Simulation summary

PBE predicts that face-centered cubic palladium (remark: doubtful) has a density of states within about 0.4 eV of the Fermi level of 1.641 states/eV per atom. PBEsol gives Mg2GeSnN4 in Pc a hole mass (harmonic mean over directions) of 0.519 m_e. PBEsol predicts that hexagonal BCFe(10-10) in P6₃mc (7.1 Å film) (remark: doubtful: the cells may differ in a second way, such as a distortion that only some of them made, so their differences needn't come from the stated change) has a work function of 4.08 eV. PW91 gives a neutral C vacancy defect (VC) in zinc-blende tin carbide (32-atom cell) (remark: doubtful: the moment doesn't fit the electron count, so bands are partly filled on this k-mesh) a computed widest gap near the Fermi level of 0.644 eV and a computed gap between filled and empty levels of 0.000 eV. PBE gives fluorite-type platinum dialuminide(1 1 1) (13.6 Å film) a density of states within about 0.2 eV of the Fermi level of 0.458 states/eV per atom. PBE gives a neutral Cr-on-Si antisite (CrSi) in a sheet of chromium silicon telluride (30-atom cell) (remark: doubtful) an ionization potential of 5.08 eV. GFN1-xTB (tight binding) predicts that tetragonal AlAs₃Ga₂ in I-4m2 has a shear modulus (Hill average) of 27.89 GPa, a Young's modulus (Hill average) of 72.23 GPa, an elastic constant C11 of 100.0 GPa, an elastic constant C12 of 30.37 GPa, an elastic constant C13 of 45.86 GPa and an elastic constant C33 of 83.85 GPa. SevenNet-l3i5 (machine-learned potential) predicts that neutral O in an interstitial position (Oᵢ) in cubic copper in Fm-3m (27-atom cell, from the pure elements) has a defect formation energy of 0.33 eV. r2SCAN+rVV10 predicts that a nanosheet of brucite H₂MgO₂ (4 layers) has a cleavage energy of 0.59 J/m². PBEsol+D3(BJ) gives a nanosheet of monoclinic ordered BiBr₀.₅I₂.₅ in Cm (4 layers) (remark: doubtful) an ionization potential of 6.49 eV. r2SCAN gives orthorhombic Ge₃LiSr₂(0 1 0) in Pnnm (5.9 Å film) a density of states within about 0.2 eV of the Fermi level of 0.164 states/eV per atom. LDA gives Bi at the Se position (BiSe) (site 3 of 3) in trigonal GaIn₃Se₃Te in P3m1 (1 in 12) (remark: doubtful) a net spin moment of the cell of 0.001 μB and a largest spin moment on one atom of 0.000 μB. PBE predicts that rhombohedral C₂CrTi(10-10) in R-3m (3.4 Å film) (remark: doubtful) has a mean distance to the nearest neighbour of 1.969 Å, a distance between the film's outermost nuclei of 2.289 Å and a shortest distance between two atoms of 1.910 Å. PBE gives tetragonal Al₂Ru(1 0 0) in I4/mmm (9.5 Å film) a work function of 4.30 eV. r2SCAN gives rhombohedral ordered AlSb₀.₅P₀.₅(11-20) in R3m (6.2 Å film) (remark: doubtful: the gap is so narrow that the bands may be crossed or inverted) a computed smallest direct gap of 0.055 eV. PBE+D3(BJ) predicts that alpha-cristobalite silica(1 0 0) (12.6 Å film) has an electron affinity of 4.34 eV. Experiment gives SiO2 (phase not stated) an electron affinity of 0.9 eV. PBE predicts that cubic platinum(0 0 1) in Fm-3m (4.0 Å film) has a surface energy of 1.86 J/m². Experimentally, Pt (Fm-3m) has a mean surface energy of 2.28 J/m² (solid at melting point). r2SCAN gives a neutral Y-on-Ta antisite (YTa) in M'-yttrium tantalate in P2/c (24-atom cell) a mean outward shift of the defect site's first shell of neighbours of 0.202 Å and a largest shift of a host atom of 0.369 Å. r2SCAN+D3(BJ)-ATM gives chalcopyrite lithium indium telluride a computed widest gap near the Fermi level of 1.984 eV and a computed gap between filled and empty levels of 1.984 eV. Experiment gives LiInTe2 (I-42d) a band gap of 1.46 eV (chalcopyrite). PBE gives tetragonal GeS₄Zn₂(1 0 1) in I-42m (14.0 Å film) (remark: doubtful: it includes the strain energy of another functional's geometry) a surface energy of 0.28 J/m². MEAM (force field) predicts that zinc-blende aluminum nitride(1 1 0) (10.8 Å film) has a surface energy of 1.80 J/m². PBE0@PBE predicts that orthorhombic calcium fluoride(0 0 1) in Pnma (10.4 Å film) has a computed band gap of 9.27 eV. In experiments on bulk CaF2 (Fm-3m), the band gap is 12.0 eV (298 K). r2SCAN gives orthorhombic Ba₃O₉Ti₂Zr in Amm2 a lattice constant a of 12.06 Å, a lattice constant b of 5.834 Å and a lattice constant c of 5.871 Å. PBEsol predicts that Bi substituting for Ta in a sheet of TaS2 (under +4% of biaxial strain in its plane, 1 in 12) has a work function of 5.98 eV. MACE-MPA-0 (machine-learned potential) predicts that orthorhombic AlGaNSb in P222₁ has a volume of 18.5 Å³ per atom. r2SCAN gives N at the O position (NO) (site 1 of 2) in monoclinic AsClO₄Y₄ in P2/m (12.5% N) a lattice constant a of 6.678 Å, a lattice constant b of 3.744 Å, a lattice constant c of 6.966 Å, a mean distance from the doped site to its 4 nearest neighbours of 2.242 Å and a change in volume per atom of 1.199 %. r2SCAN+D4 predicts that beta-silver telluride(0 1 0) (6.6 Å film) has an ionization potential of 4.98 eV. AM05 gives Mg substituting for Li in LiAlO2 in P41212 (25% Mg) a computed widest gap near the Fermi level of 3.935 eV and a computed gap between filled and empty levels of 0.000 eV. PBEsol predicts that InGaZnO4 in Cm has a computed band gap of 1.15 eV. As measured, InGaZnO4 (R-3m) has a band gap of 3.5 eV (single crystal). GFN1-xTB (tight binding) predicts that Sc at the Ti position (ScTi) in 1T-titanium diselenide (under -3.6% of biaxial strain in the (0001) plane, 1 in 9) (remark: doubtful: it relaxed to a cell whose proportions differ from the given one's by over 8%) has a density of states within about 0.4 eV of the Fermi level of 0.763 states/eV per atom. LDA gives monoclinic AlGa₂N₈Nb₃ in Pm a mean distance from Ga to its 4 nearest neighbours of 1.923 Å and a mean distance from Al to its 4 nearest neighbours of 1.886 Å. vdW-DF-C09 predicts that monoclinic ClNaO₃(0 0 1) in P2₁/m (18.7 Å film) has an ionization potential of 6.61 eV.